r2SCAN meta-GGA predicts that a Zn atom (bonded to 4 O at 1.94 to 2.02 Å) in amorphous gallium-zinc oxide (1:2 Ga:Zn) (quenched sample no. 3, free of defects) (remark: such values missed their lab check; a learned potential made the glass; the sign means little, as η is near 1) has a zinc-67 quadrupolar coupling C_Q of -19.6 MHz and a quadrupolar asymmetry of 0.94.